Simulation summary

r²SCAN+SOC gives Sr4As2N (I4/mmm) (remark: doubtful: the average over energy may be far from the value at the Fermi level itself, and can even change the other way) a D(E) averaged from about 0.2 eV below to about 0.2 eV above EF of 0.679 states/eV per atom.